r²SCAN+rVV10 predicts that a shorted capacitor of polar (Pca21) Hf0.5Zr0.5O2 (001) on Ti-ended TiN(111) and under Nb-ended NbN(111) (8 cation planes thick, ordered alloy, rock-salt TiN and rock-salt NbN strained to fit the film, abrupt single-domain model, polarization counted from cubic fluorite, polarized toward the top interface, at the interface that the polarization points away from) (remark: not checked against measurements; an electrode reconstructed) has a number of contacts per unit area between film Hf and electrode Ti atoms of 12.6 per nm², a minimum distance between Hf in the film and Ti in the electrode of 2.92 Å and a ⟨d⟩ of Hf(film)–Ti(electrode) contacts of 3.39 Å.